When AsS2 (P63/mmc) is calculated with HSEsol, the DOS within ~0.2 eV of EF is 0.451 states/eV per atom. When Li3NpS4 (C2/c, No. 15) is calculated with DFT-LDA, the largest single-site spin moment (m_max) is 2.377 Bohr magnetons. When KMg4PAs2 (P4/mmm, No. 123) (at 4 GPa) is calculated with GW (G0W0 from r²SCAN), the calculated VBM–CBM gap is 1.80 eV. When Zr2Ta3Cr (R-3m, No. 166) is calculated with PET-OMat-S (machine-learned potential), the Voigt–Reuss–Hill shear modulus is 44.27 GPa, the aggregate Young's modulus Y (VRH) is 120.5 GPa, the elastic stiffness constant C11 is 213.4 GPa, the elastic stiffness constant C12 is 117.5 GPa, the elastic stiffness constant C13 is 110.5 GPa and the elastic stiffness constant C33 is 204.1 GPa.